Y-doped monoclinic ZrO2 (P21/c) with Y on 6.25% of cation sites and charge-compensating vacancies on 1.56% of O sites, in-plane lattice fixed to the polar phase's (111) plane at +1% biaxial strain, most stable orientation of this phase, one Zr30Y2O63 special quasirandom structure / r²SCAN+rVV10 (remark: not checked against measurements) / energy relative to the polar orthorhombic Pca2_1 film 35.3 meV per formula unit
a-Al2O3 with surface OH (rearranged structure) after OH → Br exchange at 1.8 sites/nm², reaction OH(surface) + HBr(g) → Br(surface) + H2O(g), 1.11 nm² surface cell / RPBE//r²SCAN+rVV10 (remark: not checked against measurements; a rebuilt layer, which a real surface needn't reach; one patch of a glass that a learned potential made) / avg. reaction energy, zero to current coverage -0.01 eV / mean differential reaction energy over the coverage step from 0.9 per nm² to this coverage 0.24 eV
O interstitial in an electrode/dielectric/electrode stack of (010)-oriented monoclinic HfO2 between Pt(111), depth in electrode 2.9 Å (from interface 1), sheet density 9.4×10¹³ cm⁻² / HSE06 (remark: one site in one model; run without spin; only its sign was checked against measurements) / ΔΦe, positive for increasing effective work function 0.03 eV
electron-induced loss of a singly charged hydrogen cation from gas-phase GeH3(SiH3) leaving neutral GeH2(SiH3) and 2 free electrons / CCSD(T)//ωB97X-D3(BJ) (remark: not checked against measurements) / thermochemical threshold at 0 K 17.09 eV
a-In-Zn-O (In:Zn = 1:1) containing an H_i defect, averaged across samples, EF at the CBM, relative to half the H2 energy / r2SCAN (remark: a learned potential made the glass; the activation energy is too high, to judge by measurements) / E_f + Em (lowest formation energy, long-range migration barrier), q = +1 -0.27 eV
non-crystalline In–Ga–Zn oxide with [In]:[Ga]:[Zn] = 5:1:6, O atom (bonded to 1 In and 3 Zn; 3.82 Å from the defect) at an O vacancy holding one H (charge +1; as H on metal; the missing O was bonded to 4 In; nearest metals In at 1.9 Å, In at 2.3 Å, In at 2.3 Å, In at 2.4 Å and In at 3.8 Å) / r2SCAN (remark: such values missed their lab check; a learned potential made the glass) / ¹⁷O quadrupole coupling constant (C_Q) -2.18 MHz / electric-field-gradient (EFG) asymmetry η 0.81
Rh(CH2CHCH2)3* dissociation to Rh(CH2CHCH2)2(CH2CHCH)* + H* on H/Rh(111) with an initial coverage of 5.1 H atoms/nm², surface cell area 1.57 nm² / RPBE//rev-vdW-DF2 (remark: any barrier to entering the layer is left out) / transition-state energy referenced to the vapour-phase reactant 1.10 eV
half-Heusler SnCuMg / r2SCAN (remark: not checked against measurements) / Sn p-orbital share of the PDOS at EF 68 %